Simulation summary

LAK ΔSCF on r²SCAN geometries predicts that underdense amorphous InGaZnO₄ of density 5.24 g/cm³ (defect-free) (remark: such values missed their lab check; a learned potential made the glass) has a change in the mean binding-energy difference O 1s less Ga 2p (relative to crystalline β-Ga2O3, mean over 8 quenched samples) of -0.20 eV, a change in the mean binding-energy difference O 1s less Ga 2p (relative to crystalline β-Ga2O3, lowest of 8 quenched samples) of -0.26 eV, a change in the mean binding-energy difference O 1s less Ga 2p (relative to crystalline β-Ga2O3, highest of 8 quenched samples) of -0.10 eV, a 1σ spread of the change in the mean binding energy difference (O 1s − Ga 2p) across 8 quenched samples of 0.05 eV, a change in the mean binding-energy difference O 1s less In 3d (relative to crystalline In2O3, mean over 8 quenched samples) of 0.16 eV and a change in the mean binding-energy difference O 1s less In 3d (relative to crystalline In2O3, lowest of 8 quenched samples) of 0.01 eV.